First-principles data

Compound	System	Method	Remark	Mean length of the bonds involved in the stretch [angstrom]
(101) surface of α-cristobalite SiO2 with 4.9 Q³ silanols/nm²	band of the antisymmetric Si-O stretch of O bonded to C and Si (mixed with the O-C stretch of CH3 bonded to O; one mode per cell) at the reacting site after the step O-H* + SiPh(OMe)3 → O-SiPh(OMe)2* + MeOH, cell area 1.6 nm²	rev-vdW-DF2	the product may have lower forms	1.654